Calculated properties

HSE06 on r²SCAN geometries run on underdense amorphous InGaZnO4 of density 4.75 g/cm³, O atom (bonded to 1 In, 1 Ga and 1 Zn; to 2 In, 1 Ga and 1 Zn without the defect; 1.90 Å from the defect) at an O vacancy (charge 0; the missing O was bonded to 1 In, 1 Ga and 2 Zn; nearest metals Zn at 2.1 Å, Ga at 2.2 Å, In at 2.3 Å, Zn at 2.4 Å and Zn at 3.0 Å) (remark: such values missed their lab check; a learned potential made the glass) finished: ¹⁷O quadrupole coupling C_Q (eQV_zz/h) = 5.14 MHz